When V4Se3S5 (Cm, no. 8) is calculated with rev-vdW-DF2 (remark: doubtful: it includes the strain energy of another functional's geometry), the mixing energy relative to VSe2 and VS2 in the R-3m structure is 3.477 meV per atom.

We ran rev-vdW-DF2 on V4Se5S3 (Cm, no. 8) (remark: doubtful: it includes the strain energy of another functional's geometry) and found that its mixing energy relative to VSe2 and VS2 in the R-3m structure is 2.719 meV per atom.